DFT results

Calculations on Mg$_2$Au$_3$Zn [P4/mmm] with r2SCAN yield a lightness in the CIE L*a*b* color space of 94, a CIE 1976 a* coordinate of -1, a CIELAB b* of 0.00 and a CIELAB chroma of 1.
Calculations on La$_3$Pd$_3$Bi$_4$ [I-43d] with r²SCAN+rVV10 yield a lightness in the CIE L*a*b* color space of 72, a CIE 1976 a* coordinate of 0.00, a CIELAB b* of -1 and a CIELAB chroma of 1.
With r2SCAN, we obtain for SrZn2GaSn [I4mm] a lightness in the CIE L*a*b* color space of 78, a CIE 1976 a* coordinate of -2, a CIELAB b* of -2 and a CIELAB chroma of 2.
Calculations on BaAg$_8$Zn$_4$ [I4/mmm] with r2SCAN yield a lightness in the CIE L*a*b* color space of 91, a CIE 1976 a* coordinate of 0.00, a CIELAB b* of 4 and a CIELAB chroma of 4.
With r2SCAN, we obtain for ScAuGe [Pnma] a lightness in the CIE L*a*b* color space of 79, a CIE 1976 a* coordinate of 1, a CIELAB b* of 2 and a CIELAB chroma of 2.
Calculations on CuSbSe [Pnma] with r2SCAN yield a lightness in the CIE L*a*b* color space of 70, a CIE 1976 a* coordinate of 1, a CIELAB b* of -3 and a CIELAB chroma of 3.
Calculations on Ca$_4$CoSn$_8$ [Pmm2] with r2SCAN yield a lightness in the CIE L*a*b* color space of 82, a CIE 1976 a* coordinate of 1, a CIELAB b* of 6 and a CIELAB chroma of 6.
With r2SCAN, we obtain for La$_2$Pd$_3$CuGe$_4$ [P-4m2] a lightness in the CIE L*a*b* color space of 74, a CIE 1976 a* coordinate of -1, a CIELAB b* of 7 and a CIELAB chroma of 7.
With r2SCAN, we obtain for SrCu$_4$Zn$_8$ [I4/mmm] a lightness in the CIE L*a*b* color space of 86, a CIE 1976 a* coordinate of 0.00, a CIELAB b* of 5 and a CIELAB chroma of 5.
With r2SCAN, we obtain for Sc$_2$Pd$_9$In [P4/mmm] a lightness in the CIE L*a*b* color space of 82, a CIE 1976 a* coordinate of -3, a CIELAB b* of -6 and a CIELAB chroma of 7.
Calculations on Ti2Cr3Si [P63/mmc] with r2SCAN yield a lightness in the CIE L*a*b* color space of 83, a CIE 1976 a* coordinate of -2, a CIELAB b* of 4 and a CIELAB chroma of 5.
With r2SCAN, we obtain for bcc V a lightness in the CIE L*a*b* color space of 78, a CIE 1976 a* coordinate of -4, a CIELAB b* of 2 and a CIELAB chroma of 4.